We ran r²SCAN on monoclinic CaLa2PtO6 in P21/c (no spin) and found that its average volume per atom is 13.8 Å³ per atom.

When orthorhombic LaTa2NbN6 in P212121 is calculated with r²SCAN, the heat of formation is -1.34 eV atom⁻¹.